{"formula": "NbVIr2", "sg": "#123", "xc": "BEEF-vdW", "remark": "doubtful: it includes the strain energy of another functional's geometry", "excess enthalpy over a mechanical mixture of P4/mmm NbIr and P4/mmm VIr [meV/atom]": 13.30}